According to r2SCAN, IrCu in P4/nmm has a (ρλ)_ab of 9.513 10⁻¹⁶ Ω m² and a ρλ along the c-axis of 11.12 10⁻¹⁶ Ω m².

According to PBEsol, RhNi₂Al₃ in P4/mmm has a (ρλ)_ab of 10.04 10⁻¹⁶ Ω m², a ρλ along the c-axis of 9.941 10⁻¹⁶ Ω m², a ν (Hill average) of 0.291, a polycrystalline longitudinal sound velocity of 6.688 km s⁻¹, an aggregate shear-wave velocity V_S of 3.630 km s⁻¹ and a Debye temperature from elastic constants of 523.4 K.

According to r2SCAN, Zr₂NbRh in P4/mmm has a (ρλ)_ab of 8.028 10⁻¹⁶ Ω m² and a ρλ along the c-axis of 13.52 10⁻¹⁶ Ω m².

At the PBEsol level, Zr₄PtGa in I422 shows a (ρλ)_ab of 25.85 10⁻¹⁶ Ω m², a ρλ along the c-axis of 11.42 10⁻¹⁶ Ω m², a ν (Hill average) of 0.406, a polycrystalline longitudinal sound velocity of 4.349 km s⁻¹, an aggregate shear-wave velocity V_S of 1.727 km s⁻¹ and a Debye temperature from elastic constants of 215.9 K.

At the PBEsol level, Sc₂HfIr₂ in P3̄m1 shows a (ρλ)_ab of 14.61 10⁻¹⁶ Ω m², a ρλ along the c-axis of 11.93 10⁻¹⁶ Ω m², a ν (Hill average) of 0.326, a polycrystalline longitudinal sound velocity of 4.443 km s⁻¹, an aggregate shear-wave velocity V_S of 2.257 km s⁻¹ and a Debye temperature from elastic constants of 280.7 K.

According to PBEsol, Pt₂Rh in P3̄m1 has a (ρλ)_ab of 3.520 10⁻¹⁶ Ω m² and a ρλ along the c-axis of 3.768 10⁻¹⁶ Ω m².

According to r2SCAN, LaZnSbN in R3m has a (ρλ)_ab of 14.46 10⁻¹⁶ Ω m² and a ρλ along the c-axis of 179.1 10⁻¹⁶ Ω m².

At the PBEsol level, Ca₂CuZn₃ in R3̄m shows a (ρλ)_ab of 9.873 10⁻¹⁶ Ω m², a ρλ along the c-axis of 13.58 10⁻¹⁶ Ω m², a ν (Hill average) of 0.281, a polycrystalline longitudinal sound velocity of 4.421 km s⁻¹, an aggregate shear-wave velocity V_S of 2.441 km s⁻¹ and a Debye temperature from elastic constants of 306.5 K.

At the LDA level, OsB in I4₁md shows a (ρλ)_ab of 9.332 10⁻¹⁶ Ω m² and a ρλ along the c-axis of 8.553 10⁻¹⁶ Ω m².

When Nb0.2Re0.8 (alloy, α-Mn type, I-43m) is measured, the Debye temperature is 316 K (0 K). According to PBEsol, NbRe4 in I4/mmm has a (ρλ)_ab of 4.878 10⁻¹⁶ Ω m², a ρλ along the c-axis of 6.919 10⁻¹⁶ Ω m², a ν (Hill average) of 0.327, a polycrystalline longitudinal sound velocity of 5.294 km s⁻¹, an aggregate shear-wave velocity V_S of 2.686 km s⁻¹ and a Debye temperature from elastic constants of 362.2 K.

According to PBEsol, AlB in R3̄m has a (ρλ)_ab of 7.409 10⁻¹⁶ Ω m² and a ρλ along the c-axis of 8.291 10⁻¹⁶ Ω m².

According to PBEsol, Au in Fm-3m (+3% biaxial strain in the (111) plane) has a (ρλ)_ab of 8.605 10⁻¹⁶ Ω m², a ρλ along the c-axis of 8.425 10⁻¹⁶ Ω m² and a mean in-plane stress σ_∥ (positive = tensile) of 4.033 GPa.

According to r2SCAN, TaCu2 in P6/mmm has a (ρλ)_ab of 30.46 10⁻¹⁶ Ω m² and a ρλ along the c-axis of 7.371 10⁻¹⁶ Ω m².

According to PBEsol, BaPdZn₂ in R3̄m (same cell size and shape as BaCuZn₂) has a (ρλ)_ab of 11.15 10⁻¹⁶ Ω m² and a ρλ along the c-axis of 25.01 10⁻¹⁶ Ω m².

At the r2SCAN level, HfZrSn in I4mm shows a (ρλ)_ab of 42.04 10⁻¹⁶ Ω m² and a ρλ along the c-axis of 19.81 10⁻¹⁶ Ω m².

At the r2SCAN level, LuPtP in P6̄m2 shows a (ρλ)_ab of 17.70 10⁻¹⁶ Ω m² and a ρλ along the c-axis of 14.21 10⁻¹⁶ Ω m².

According to r2SCAN, WMoN₂ in P3m1 has a (ρλ)_ab of 10.83 10⁻¹⁶ Ω m² and a ρλ along the c-axis of 7.101 10⁻¹⁶ Ω m².

At the r2SCAN level, TiAlC2 in P-6m2 shows a (ρλ)_ab of 13.14 10⁻¹⁶ Ω m² and a ρλ along the c-axis of 5.958 10⁻¹⁶ Ω m².

At the PBEsol level, TiMo₃ in P4/mmm shows a (ρλ)_ab of 6.363 10⁻¹⁶ Ω m², a ρλ along the c-axis of 6.008 10⁻¹⁶ Ω m² and a relative total energy (Immm phase taken as zero) of 34.84 meV/atom.

At the PBEsol level, PdCu in R3̄m shows a (ρλ)_ab of 6.896 10⁻¹⁶ Ω m² and a ρλ along the c-axis of 11.77 10⁻¹⁶ Ω m².

According to r2SCAN, TaNbAl in I4mm has a (ρλ)_ab of 10.97 10⁻¹⁶ Ω m² and a ρλ along the c-axis of 11.16 10⁻¹⁶ Ω m².

According to PBEsol, Ti₂AgNiAl₂ in P6̄m2 has a (ρλ)_ab of 31.68 10⁻¹⁶ Ω m², a ρλ along the c-axis of 4.202 10⁻¹⁶ Ω m², a ν (Hill average) of 0.314, a polycrystalline longitudinal sound velocity of 5.960 km s⁻¹, an aggregate shear-wave velocity V_S of 3.103 km s⁻¹ and a Debye temperature from elastic constants of 420.5 K.

According to r2SCAN, LaNiSi2 in R-3m (on the lattice of SrNiSi2) has a (ρλ)_ab of 14.38 10⁻¹⁶ Ω m² and a ρλ along the c-axis of 18.98 10⁻¹⁶ Ω m².

At the PBEsol level, LaNi₂Ag₃ in P6/mmm shows a (ρλ)_ab of 24.80 10⁻¹⁶ Ω m², a ρλ along the c-axis of 17.05 10⁻¹⁶ Ω m², a ν (Hill average) of 0.316, a polycrystalline longitudinal sound velocity of 4.453 km s⁻¹, an aggregate shear-wave velocity V_S of 2.310 km s⁻¹ and a Debye temperature from elastic constants of 296.1 K.

According to PBEsol, Ti3Pt2Ga in P4/mmm has a (ρλ)_ab of 8.130 10⁻¹⁶ Ω m², a ρλ along the c-axis of 10.16 10⁻¹⁶ Ω m², a ν (Hill average) of 0.287, a polycrystalline longitudinal sound velocity of 5.181 km s⁻¹, an aggregate shear-wave velocity V_S of 2.830 km s⁻¹ and a Debye temperature from elastic constants of 380.8 K.

According to PBEsol, PtNiAl₂ in P4/mmm has a (ρλ)_ab of 8.223 10⁻¹⁶ Ω m², a ρλ along the c-axis of 8.615 10⁻¹⁶ Ω m² and a relative total energy (Fm3̄m phase taken as zero) of 18.86 meV/atom.

At the r2SCAN level, CaCdYZn in P4mm shows a (ρλ)_ab of 11.72 10⁻¹⁶ Ω m² and a ρλ along the c-axis of 24.67 10⁻¹⁶ Ω m².

At the PBEsol level, Sn₂AsSe in R3̄m (same cell size and shape as Sn₂AsTe) shows a (ρλ)_ab of 10.45 10⁻¹⁶ Ω m² and a ρλ along the c-axis of 12.36 10⁻¹⁶ Ω m².

According to r2SCAN, TiSb₂ in I4/mmm has a (ρλ)_ab of 11.56 10⁻¹⁶ Ω m² and a ρλ along the c-axis of 11.43 10⁻¹⁶ Ω m².

At the PBEsol level, CuTaN₂ in P4/mmm shows a (ρλ)_ab of 7.816 10⁻¹⁶ Ω m² and a ρλ along the c-axis of 7.183 10⁻¹⁶ Ω m².

According to PBEsol, AuCd in P4/mmm has a (ρλ)_ab of 9.154 10⁻¹⁶ Ω m² and a ρλ along the c-axis of 9.030 10⁻¹⁶ Ω m².

At the r2SCAN level, NiCu₂Al in P4/mmm shows a (ρλ)_ab of 7.405 10⁻¹⁶ Ω m² and a ρλ along the c-axis of 8.423 10⁻¹⁶ Ω m².